PBEsol gives the (110) surface of InNiBi (F-43m, cubic) (6.7 Å thick layer) a work function Φ of 4.38 eV.
HSE06 gives Cd2CuP2O8 (P-1) a maximum local spin moment of 0.773 μB.
PBEsol predicts that Al3Ga5P2Sb6 (Pm, monoclinic) has an average DOS within approximately ±0.4 eV of the Fermi level of 0.055 states/eV per atom and a mixing energy relative to Ga4PSb3 and Al4PSb3 in the R3m structure of 3.215 meV/atom.
PBEsol predicts that V3CrRu4 (Im-3m, cubic) has a density of 9.668 g/cc, an avg. NN distance r_NN of 2.571 Å, a lattice constant a of 5.937 Å, a mean V–neighbor distance (8 nearest neighbors) of 2.571 Å and a mean Cr–neighbor distance (8 nearest neighbors) of 2.571 Å.
r2SCAN gives Sr2CaLaNi8 (R3m, rhombohedral) a V/N of 16.1 Å³ per atom.
MACE-MPA-0 (machine-learned potential) predicts that a neutral B vacancy (site 5 of 6) in B3P2Sb (P3m1) (48-atom cell, from the pure elements) has a formation enthalpy of 2.25 eV.
r2SCAN predicts that Mg2Au2Ag (P4/mbm, tetragonal) has an average DOS within approximately ±0.4 eV of the Fermi level of 0.294 states/eV per atom.
r2SCAN+rVV10 gives Mo incorporated on the Ga sublattice (Mo_Ga) (site 1 of 2) in β-gallium sesquiselenide (1 out of 12) a total spin moment per cell of 1 μB and a maximum local spin moment of 0.674 μB.